[r2SCAN] C substituting for Si at the (110) twin boundary in MnP-type NiSi, 1.47 solute atoms per nm²: minimum C-Ni internuclear distance = 1.87 Å, minimum C-Si internuclear distance = 1.91 Å, q_Bader(C solute) = -1.58 e, dilation normal to the GB plane relative to the clean GB = -0.03 Å